formula  symmetry  case  functional  remark  result
PdSrP  P2$_1$3  Ag$_{Pd}$ defect, 1 in 8  r2SCAN+rVV10  -  density of states within about 0.4 eV of the Fermi level 0.355 states/eV per atom
cubic FeBaO$_3$  Pm$\bar{3}$m  -  PBEsol  -  density of states within about 0.4 eV of the Fermi level 0.252 states/eV per atom; spin polarisation near the Fermi level -23.16 %; largest spin moment on one atom 2.778 μB
Ti$_5$Zr$_3$N$_8$  R$\bar{3}$m  Bi$_{Zr}$ defect (site 1 of 2), 16.7% Bi  r2SCAN+SOC  -  density of states within about 0.4 eV of the Fermi level 0.365 states/eV per atom
Pd$_3$Sr$_2$  C2/c  Ta$_{Sr}$ defect, 1 in 12  optPBE-vdW  -  density of states within about 0.4 eV of the Fermi level 0.432 states/eV per atom
Fe$_2$SrP$_4$  I4/mmm  Se$_{P}$ defect, 1 in 16  PBEsol  -  density of states within about 0.4 eV of the Fermi level 0.566 states/eV per atom
Nb$_2$Ta$_2$Se$_3$S$_3$  Pm  -  HSE06  -  density of states within about 0.4 eV of the Fermi level 0.310 states/eV per atom; energy of mixing from Nb4Se3S3 and Ta4Se3S3 in the Pm structure -5.986 meV/atom
ReMoNb$_2$S$_8$  Imm2  -  optB88-vdW  -  density of states within about 0.4 eV of the Fermi level 0.516 states/eV per atom
Ru$_4$Hf$_3$Ge  Pmmm  -  optB88-vdW  -  density of states within about 0.4 eV of the Fermi level 0.325 states/eV per atom
Fe4Co2Pt5Ni5  Amm2  Ga substituting for Pt (next to 2 Co, 4 Fe, 2 Ni and 4 Pt), 1 in 10  vdW-DF2  -  density of states within about 0.4 eV of the Fermi level 0.961 states/eV per atom; spin polarisation near the Fermi level -54.32 %; net spin moment of the cell 38.07 μB; largest spin moment on one atom 2.852 μB
In$_5$Ag  I4/mcm  Sn$_{In}$ defect (9-fold site), 1 in 20  r²SCAN  -  density of states within about 0.4 eV of the Fermi level 0.409 states/eV per atom
rock-salt ScS  Fm-3m  In substituting for Sc, 1 in 27  r²SCAN  -  density of states within about 0.4 eV of the Fermi level 0.487 states/eV per atom
As$_8$Te$_3$  C2/m  neutral V$_{As}$ defect (site 4 of 4), 33-atom cell  HSE03  doubtful: the average over energy may be far from the value at the Fermi level itself, and can even change the other way  density of states within about 0.4 eV of the Fermi level 0.245 states/eV per atom
Nb$_4$Hf$_5$C$_6$  P1  -  rev-vdW-DF2  -  density of states within about 0.4 eV of the Fermi level 0.389 states/eV per atom
ZnPt$_{14}$V  P4/mmm  -  vdW-DF3-opt2  -  density of states within about 0.4 eV of the Fermi level 1.116 states/eV per atom
CuMgPI  Pmm2  Te$_{P}$ defect, 12.5% Te  PBEsol  -  density of states within about 0.4 eV of the Fermi level 0.424 states/eV per atom
NbZr$_3$HfN$_5$  Cm  C$_{N}$ defect (site 5 of 5), 1 in 15  HISS  -  density of states within about 0.4 eV of the Fermi level 0.260 states/eV per atom
Y5Rh2Au  Fmmm  Pd substituting for Au, 1 in 4  PBEsol  -  density of states within about 0.4 eV of the Fermi level 0.880 states/eV per atom
Rh$_6$Mg$_2$C  Fm$\bar{3}$m  Ge$_{C}$ defect, 1 in 4  r2SCAN-L  -  density of states within about 0.4 eV of the Fermi level 0.861 states/eV per atom
Cr3Si-type PtTi$_3$  -  -  HSE03  -  density of states within about 0.4 eV of the Fermi level 0.957 states/eV per atom; shear modulus (Hill average) 51.22 GPa; Young's modulus (Hill average) 139.9 GPa; elastic constant C11 257.0 GPa; elastic constant C12 132.2 GPa; elastic constant C44 44.89 GPa
VNb2TaC4  R-3m  N substituting for C (next to 3 Nb and 3 Ta), 1 in 16  HSE06  -  density of states within about 0.4 eV of the Fermi level 0.296 states/eV per atom
Nb2WTiO8  Cmmm  -  PBEsol  -  density of states within about 0.4 eV of the Fermi level 0.492 states/eV per atom
TaSi$_3$C$_4$  Amm2  Nb$_{Ta}$ defect, 1 in 4  MS-B86bl  -  density of states within about 0.4 eV of the Fermi level 0.269 states/eV per atom
MgNiP  P63/mmc  Se substituting for P, 1 in 8  PBEsol  -  density of states within about 0.4 eV of the Fermi level 0.448 states/eV per atom
Nb$_5$Ba$_2$O$_9$  P4/mmm  Ta$_{Ba}$ defect, 1 in 4  TM  -  density of states within about 0.4 eV of the Fermi level 0.215 states/eV per atom